amorphous InGaZnO4 of low density (5.24 g/cm³), O atom (bonded to 3 In at 2.05 to 2.12 Å), defect-free, quenched sample 5 / HSE06 on r2SCAN geometries (remark: such values missed their lab check; a learned potential made the glass) / NQCC C_Q for ¹⁷O 2.88 MHz